First-principles data

| formula | case | theory | remark | result |
|---|---|---|---|---|
| amorphous MoO3 with 4.1 OH per nm² (a model of molybdenum's native oxide) | reaction C4H12NSi* + H2 → C4H13NSi + H* at a full inhibitor layer of bis(dimethylamino)dimethylsilane (bound by SiMe2(NMe2)2 + H* → SiC4H12N* + C2H7N; 2.0 per nm²), 1.46 nm² cell, gas at 10 Pa | transition-state theory on optB88-vdW//r²SCAN+rVV10 | r2SCAN+rVV10 missed its lab check on layers' densities and losses; from a constrained structure, not a true saddle; one patch of a glass that a learned potential made; with estimated vibrations | Arrhenius activation energy of the reaction from the adsorbed state at 250 °C 1.83 eV; log k (base 10, k in s⁻¹) for the surface reaction from the adsorbed state at 250 °C -5.5; base-10 logarithm of the reactive sticking coefficient, 250 °C -17.8 |
| OH-terminated wz-CoO(0001), 5.7 bridge-bonded OH per nm², a model for cobalt's native oxide | reaction O-[C3H9Si]* + HfCl4 → O-HfCl3* + [C3H9Si]Cl at a full inhibitor layer of (dimethylamino)trimethylsilane (bound by SiMe3(NMe2) + H* → SiC3H9* + C2H7N; 2.8 per nm²), at a gas pressure of 10 Pa, in a 1.40 nm² simulation cell | transition-state theory on optB88-vdW//r²SCAN+rVV10 | not checked against measurements; this method nearly closes the oxide's gap; with estimated vibrations | Arrhenius activation energy of the reaction from the adsorbed state at 250 °C 1.35 eV; log k (base 10, k in s⁻¹) for the surface reaction from the adsorbed state at 250 °C -2.9; base-10 logarithm of the reactive sticking coefficient, 250 °C -16.2 |
| Cu(111) (clean surface) | reaction [C6H6N]* + Si2Cl6 → Cl* + [C6H6N]Si(SiCl3)Cl2 at a full inhibitor layer of aniline (bound by aniline → C6H6N* + ½ H2; 5.4 per nm²), at a gas pressure of 10 Pa, in a 1.48 nm² simulation cell | transition-state theory on optB88-vdW//r²SCAN+rVV10 | not checked against measurements; a higher saddle may lie on the way; a surface atom is drawn up, over an unknown barrier; an inhibitor lifts off the surface, over an unknown barrier; an unconfirmed saddle; with estimated vibrations | Arrhenius activation energy of the reaction from the adsorbed state at 400 °C 1.44 eV; log k (base 10, k in s⁻¹) for the surface reaction from the adsorbed state at 400 °C 2.2; log10 of the backward rate constant (s⁻¹) at 400 °C 1.4; base-10 logarithm of the reactive sticking coefficient, 400 °C -12.0 |
| Si(110), with one H on each top Si atom | reaction Si-H* + MoOCl4 → Si-MoOCl3* + HCl, 1.25 nm² cell, gas at 10 Pa | transition-state theory on optB88-vdW//r²SCAN+rVV10 | r2SCAN+rVV10 missed its lab check on sticking probabilities; a lower path may exist; a spin crossing wasn't calculated; an electron probably moves on adsorption; its electronic state is in doubt | Arrhenius activation energy of the reaction from the adsorbed state at 250 °C 1.52 eV; log k (base 10, k in s⁻¹) for the surface reaction from the adsorbed state at 250 °C 0.2 |
| Ru(0001) (clean surface) | reaction C8H17S* + H2O → OctSH + OH* at a full inhibitor layer of 1-octanethiol (bound by OctSH → C8H17S* + ½ H2; 5.7 per nm²), at a gas pressure of 10 Pa, in a 1.57 nm² simulation cell | transition-state theory on r²SCAN+rVV10 | this method missed its lab check on layers' densities and losses | Arrhenius activation energy of the reaction from the adsorbed state at 250 °C 1.87 eV; log10(A / s⁻¹) for the reaction from the adsorbed state at 250 °C 12.2; log k (base 10, k in s⁻¹) for the surface reaction from the adsorbed state at 250 °C -5.8; log10 of the backward rate constant (s⁻¹) at 250 °C 12.5; E_A (Arrhenius) for volatile product desorption at 250 °C 1.10 eV; log10(ν_des / s⁻¹) of the gaseous product at 250 °C 20.2 |
| Pt(111) (clean surface) | reaction Ru(dmpd)2 → C14H21Ru* + H* (by C-H scission; Ru(dmpd)2 = bis(2,4-dimethylpentadienyl)ruthenium), at a gas pressure of 10 Pa, in a 1.07 nm² simulation cell | transition-state theory on rev-vdW-DF2//r²SCAN+rVV10 | this method missed its lab check on sticking probabilities; a higher saddle may lie on the way; its electronic state is in doubt; the adsorbed molecule has a nearly broken bond | Arrhenius activation energy of the reaction from the adsorbed state at 250 °C 1.05 eV; log k (base 10, k in s⁻¹) for the surface reaction from the adsorbed state at 250 °C 3.7 |
| amorphous SiO2 with 4.1 OH per nm² | reaction O-H* + RuCpEt(CO)2 → O-Ru(C5H5)(CO)2* + C2H6 (RuCpEt(CO)2 = dicarbonyl(cyclopentadienyl)(ethyl)ruthenium) at a full inhibitor layer of bis(dimethylamino)dimethylsilane (bound by SiMe2(NMe2)2 + H* → SiC4H12N* + C2H7N; 2.1 per nm²), less one molecule per cell,, 1.45 nm² cell, gas at 10 Pa | transition-state theory on HSE06-D3(BJ)//r²SCAN+rVV10 | not checked against measurements; one patch of a glass that a learned potential made; the reference layer relaxed to a lower form; the slab has a lower form; with estimated vibrations | Arrhenius activation energy of the reaction from the adsorbed state at 250 °C 1.85 eV; log k (base 10, k in s⁻¹) for the surface reaction from the adsorbed state at 250 °C -5.0; log10 of the backward rate constant (s⁻¹) at 250 °C -5.1; E_A (Arrhenius) for volatile product desorption at 250 °C 0.14 eV; log10 k in s⁻¹ for the product desorption step at 250 °C 12.6; base-10 logarithm of the reactive sticking coefficient, 250 °C -16.0 |
| amorphous WO₃ with an OH density of 4.1 nm⁻², as a model of native W oxide | reaction [C4H9O3P]H* + MoO2Cl2 → [C4H9O3P]MoO2Cl* + HCl at a full inhibitor layer of butylphosphonic acid (bound by BuPO3H2 + OH* → PC4H10O3* + H2O; 1.4 per nm²), less one molecule per cell,, at a gas pressure of 10 Pa, in a 1.46 nm² simulation cell | transition-state theory on ωB97M-V//r²SCAN+rVV10 | not checked against measurements; a lower path may exist; from a constrained structure, not a true saddle; one patch of a glass that a learned potential made; the products lie above the transition state; with estimated vibrations | Arrhenius activation energy of the reaction from the adsorbed state at 400 °C 0.58 eV; log k (base 10, k in s⁻¹) for the surface reaction from the adsorbed state at 400 °C 8.9; base-10 logarithm of the reactive sticking coefficient, 400 °C -4.1 |
| amorphous Al2O3 with 7.2 OH per nm² | reaction O-H* + MoCl5 → O-MoCl4* + HCl at a full inhibitor layer of acetylacetone (enol) (bound by Hacac + OH* → C5H7O2* + H2O; 3.6 per nm²), less one molecule per cell,, 1.11 nm² cell, gas at 10 Pa | transition-state theory on r²SCAN+rVV10 | not checked against measurements; from a constrained structure, not a true saddle; one patch of a glass that a learned potential made; the slab has a lower form; the top may be a constrained point on the way into the layer; with estimated vibrations | Arrhenius activation energy of the reaction from the adsorbed state at 400 °C 0.33 eV; log10(A / s⁻¹) for the reaction from the adsorbed state at 400 °C 12.0; log k (base 10, k in s⁻¹) for the surface reaction from the adsorbed state at 400 °C 9.6; base-10 logarithm of the reactive sticking coefficient, 400 °C -2.4 |
| clean WC(0001) (W-terminated) | reaction [C6H5N]H* + Hf(NMe2)4 → [C6H5N]Hf(NMe2)3* + HNMe2 (Hf(NMe2)4 = tetrakis(dimethylamido)hafnium) at a full inhibitor layer of aniline (bound by aniline → C6H6N* + ½ H2; 3.4 per nm²), at a gas pressure of 10 Pa, in a 0.88 nm² simulation cell | transition-state theory on rev-vdW-DF2//r²SCAN+rVV10 | not checked against measurements; crowded by its periodic images; the layer has a lower form; with estimated vibrations | Arrhenius activation energy of the reaction from the adsorbed state at 250 °C 0.17 eV; log k (base 10, k in s⁻¹) for the surface reaction from the adsorbed state at 250 °C 6.7 |
| β-Si3N4(0001) with 6.0 Cl and 6.0 NH per nm² | reaction N-H* + RuCp2 → N-Ru(C5H5)* + CpH (RuCp2 = bis(cyclopentadienyl)ruthenium), 1.50 nm² cell, gas at 10 Pa | transition-state theory on HSE06-D3(BJ)//r²SCAN+rVV10 | r2SCAN+rVV10 missed its lab check on sticking probabilities; a higher saddle may lie on the way | Arrhenius activation energy of the reaction from the adsorbed state at 250 °C 4.88 eV; log k (base 10, k in s⁻¹) for the surface reaction from the adsorbed state at 250 °C -34.3; base-10 logarithm of the reactive sticking coefficient, 250 °C -46.6 |
| Si₀.₅Ge₀.₅(100)-(2×1) with the dangling bond of each dimer atom saturated by one H | reaction Ge-H* + Hf(NEtMe)4 → Ge-Hf(NEtMe)3* + HNEtMe (Hf(NEtMe)4 = tetrakis(ethylmethylamido)hafnium), at a gas pressure of 10 Pa, in a 1.22 nm² simulation cell | transition-state theory on r²SCAN+rVV10 | this method missed its lab check on sticking probabilities; crowded by its periodic images; one random arrangement of the alloy | Arrhenius activation energy of the reaction from the adsorbed state at 250 °C 0.33 eV; log10(A / s⁻¹) for the reaction from the adsorbed state at 250 °C 13.0; log k (base 10, k in s⁻¹) for the surface reaction from the adsorbed state at 250 °C 9.9; log10 of the backward rate constant (s⁻¹) at 250 °C 12.1; base-10 logarithm of the reactive sticking coefficient, 250 °C -2.4 |
| Rh(111) (clean surface) | reaction Hf(NMe2)4 → C8H23HfN4* + H* (by C-H scission; Hf(NMe2)4 = tetrakis(dimethylamido)hafnium) at a full inhibitor layer of aniline (bound by aniline → C6H6N* + ½ H2; 3.0 per nm²), less one molecule per cell,, at a gas pressure of 10 Pa, in a 0.99 nm² simulation cell | transition-state theory on optB88-vdW//r²SCAN+rVV10 | not checked against measurements; its electronic state is in doubt; r2SCAN+rVV10's magnetism here may be an artefact; with estimated vibrations | Arrhenius activation energy of the reaction from the adsorbed state at 250 °C 0.39 eV; log k (base 10, k in s⁻¹) for the surface reaction from the adsorbed state at 250 °C 9.3; log10 of the backward rate constant (s⁻¹) at 250 °C 7.9; base-10 logarithm of the reactive sticking coefficient, 250 °C -0.2 |
| amorphous HfO2 with 6.7 OH per nm² | reaction O-H* + HfCl4 → O-HfCl3* + HCl at a full inhibitor layer of butyl(dimethylamino)dimethylsilane (bound by SiMe2(nBu)(NMe2) + H* → SiC6H15* + C2H7N; 2.5 per nm²), less one molecule per cell,, 1.19 nm² cell, gas at 10 Pa | transition-state theory on ωB97M-V//r²SCAN+rVV10 | not checked against measurements; one patch of a glass that a learned potential made; with estimated vibrations | Arrhenius activation energy of the reaction from the adsorbed state at 250 °C 1.18 eV; log k (base 10, k in s⁻¹) for the surface reaction from the adsorbed state at 250 °C 1.8; log10 of the backward rate constant (s⁻¹) at 250 °C 10.4; base-10 logarithm of the reactive sticking coefficient, 250 °C 0.0 |
| TiN(100) (clean surface) | reaction Ru(EtCp)(NC4H4) → C11H12NRu* + H* (by C-H scission, on the surface's metal atoms; Ru(EtCp)(NC4H4) = (ethylcyclopentadienyl)(pyrrolyl)ruthenium) at a full inhibitor layer of bis(dimethylamino)dimethylsilane (bound by SiMe2(NMe2)2 → SiC4H12N* + C2H6N*; 1.1 per nm²), at a gas pressure of 10 Pa, in a 1.78 nm² simulation cell | transition-state theory on optB88-vdW//r²SCAN+rVV10 | not checked against measurements; an unconfirmed saddle; its electronic state is in doubt; with estimated vibrations | Arrhenius activation energy of the reaction from the adsorbed state at 250 °C 1.61 eV; log k (base 10, k in s⁻¹) for the surface reaction from the adsorbed state at 250 °C -2.4 |
| bare W(110) | reaction Mo(C6H6)2 → C12H11Mo* + H* (by C-H scission) at a full inhibitor layer of aniline (bound by aniline → C6H6N* + ½ H2; 2.7 per nm²), 1.48 nm² cell, gas at 10 Pa | transition-state theory on r²SCAN+rVV10 | not checked against measurements; the inhibitors move aside, over an unknown barrier; with estimated vibrations | Arrhenius activation energy of the reaction from the adsorbed state at 250 °C 0.88 eV; log10(A / s⁻¹) for the reaction from the adsorbed state at 250 °C 11.9; log k (base 10, k in s⁻¹) for the surface reaction from the adsorbed state at 250 °C 3.5; log10 of the backward rate constant (s⁻¹) at 250 °C 2.5 |